Calculated properties

According to r2SCAN, La6CoIn (space group C2/m) has a reflectance at 450 nm of 57 %, a reflectance at 550 nm of 60 %, a reflectance at 633 nm of 63 % and a reflectance at 650 nm of 63 %.

At the r2SCAN level, LuPtIn (space group P-62m) shows a reflectance at 450 nm of 51 %, a reflectance at 550 nm of 49 %, a reflectance at 633 nm of 46 % and a reflectance at 650 nm of 45 %.

According to r2SCAN, Bi6O8F (space group R-3) has a reflectance at 450 nm of 15 %, a reflectance at 550 nm of 15 %, a reflectance at 633 nm of 11 % and a reflectance at 650 nm of 10 %.

According to r2SCAN, Er5NiPb3 (space group P63/mcm) has a reflectance at 450 nm of 51 %, a reflectance at 550 nm of 44 %, a reflectance at 633 nm of 50 % and a reflectance at 650 nm of 50 %.